DFT results

Within HSE06+D3(BJ), HfSnTe4 (space group C2/m) (remark: without LO-TO splitting) is found to have a highest phonon wavenumber at q = 0 (without LO–TO splitting) of 187 1/cm.

Within BEEF-vdW, SrPbC4N4S4 (space group C2) is found to have a formation energy per atom of -0.32 eV atom⁻¹.

Within DFT-PBEsol, rhombohedral double perovskite La2MnNiO6 is found to have a maximum site-projected spin moment of 2.646 μB. When La2MnNiO6 (double perovskite) is measured, the ordered moment is 3 μB (ceramic, for Mn, neutron diffraction).

Within DFT-r2SCAN, SrCu2O2 (space group I41/amd) is found to have a cell volume per atom of 14.6 Å³/atom.

C2F6S (space group P21/m) (at 3 GPa) was studied in r2SCAN+D3(BJ), where its cell volume per atom equals 11.5 Å³/atom.

Sc2AlN3 (space group Immm) was studied in SCAN0, where its calculated minimum vertical band gap equals 3.886 eV.

Within DFT-HSE06, LiAsF6 (space group Fm-3m) (on the lattice of LiPF6) is found to have a mean nearest-neighbour distance of 1.746 angstrom and a mean bond length between the As site and its 6 nearest neighbours of 1.718 angstrom.

Within SG4, Sc3GeS2 (space group P-3m1) is found to have a cell volume per atom of 18.1 Å³/atom.

Mg2SiO4 (space group P-3m1) (+2.4% uniaxial strain along [1-100]) was studied in DFT-PBEsol, where its strain energy per atom equals 2.287 meV atom⁻¹ and its σ (uniaxial, tension positive) equals 2.804 GPa.

Within GFN1-xTB (tight binding), NbSi4C5 (space group P3m1) is found to have a calculated electronic band gap of 0.00 eV.

KBiS2 (space group P-3m1) was studied in DFT-PBEsol, where its formation energy per atom equals -0.80 eV atom⁻¹.

NbPt (space group P2/m) (on the lattice of NbCu) was studied in PET-OMat-S (machine-learned potential), where its lowest zone-centre optic mode frequency (negative when imaginary) equals 102.7 1/cm.

Within DFT-PBEsol, HfPd (space group P4/nmm) is found to have a lowest zone-centre optic mode frequency (negative when imaginary) of 106.5 1/cm.

hexagonal InGaO3 (space group P63/mmc) (+0.8% biaxial strain in the (11-20) plane) was studied in PET-OMat-S (machine-learned potential), where its mean κ_lat (T = 300 K) equals 14.50 W/m-K, its lattice thermal conductivity perpendicular to the c axis at 300 K equals 16.49 W/m-K, its κph ∥ c at 300 K equals 10.51 W/m-K and its directionally averaged lattice thermal conductivity at 300 K without isotope scattering equals 14.56 W/m-K.

Within DFT-PBEsol, Hg3ZnSeTe3 (space group Pmm2) (+2.4% biaxial strain in the (001) plane, other dimensions held) is found to have a strain energy per atom of 10.40 meV atom⁻¹ and an average in-plane stress (tensile positive) of 2.089 GPa.

Within AM05, Rh7Ga (space group Fm-3m) (+2.4% uniaxial strain along [001]) is found to have a DOS within ~0.2 eV of EF of 1.050 states/eV per atom, a strain energy per atom of 6.365 meV atom⁻¹ and a σ (uniaxial, tension positive) of 6.357 GPa.

Within rVV10, AgGaP2Se2S4 (space group P1) is found to have an electron effective mass m* of 0.23 m_e.

NbPt2 (space group Immm) (+1.5% shear strain between [100] and [001]) was studied in PET-OMAD-S (machine-learned potential), where its strain energy per atom equals 0.833 meV atom⁻¹ and its stress in shear equals 1.122 GPa.

Within LDA (VWN), Cd2TaAlB8 (space group P6/mmm) is found to have a calculated electronic band gap of 0.00 eV.

NaMg2InSe2S2 (space group Fmm2) was studied in PBEsol+SOC (remark: doubtful: it includes the strain energy of another functional's geometry), where its mixing enthalpy with respect to I-42m NaMg2InSe4 and I-42m NaMg2InS4 equals 3.612 meV atom⁻¹.

Within SevenNet-l3i5 (machine-learned potential), Na5H4F (space group C2/m) (remark: without LO-TO splitting) is found to have a highest phonon wavenumber at q = 0 (without LO–TO splitting) of 955 1/cm.

Within DFT-HSE06, LaInTe2 (space group Amm2) is found to have a calculated electronic band gap of 0.36 eV.

Within DFT-HSE06, Ba2In3Ge (space group R-3m) is found to have a bulk modulus K of 38 GPa.

Within DFT-HSE06, Ga3AlB3N7 (space group R3m) (at 4 GPa) is found to have a calculated minimum vertical band gap of 4.779 eV.

Li2ClI (space group I-42d) (+1.5% biaxial strain in the (001) plane) was studied in PET-OMat-S+D3(BJ) (machine-learned potential), where its strain energy per atom equals 0.603 meV atom⁻¹ and its average in-plane stress (tensile positive) equals 0.237 GPa.

KBiSSe (space group R3m) was studied in M06-2X, where its calculated electronic band gap equals 4.40 eV.

Within SOGGA, Au6Ag (space group P4/mmm) is found to have a cell volume per atom of 18.0 Å³/atom.

Within WC, SrPt4Ag (space group F-43m) (on the lattice of CaPt4Ag) is found to have a DOS within ~0.2 eV of EF of 0.586 states/eV per atom.

Within LMBJ, K2TlVSe4 (space group I-42m) (at 1 GPa) is found to have a calculated electronic band gap of 1.62 eV.

Ba2LiAuO4 (space group P4/mmm) was studied in DFT-PBEsol, where its ρ equals 7.223 g/cm3, its mean nearest-neighbour distance equals 2.215 angstrom, its a equals 5.814 angstrom, its length of lattice vector c equals 3.690 angstrom and its mean bond length between the Li site and its 2 nearest neighbours equals 2.089 angstrom.

Sc3SeTe2 (space group Immm) was studied in MACE-MPA-0 (machine-learned potential), where its formation energy per atom equals -1.29 eV atom⁻¹.

Within AM05, Y2NBi (space group P4/nmm) (-2% biaxial strain in the (110) plane) is found to have a cell volume per atom of 22.0 Å³/atom.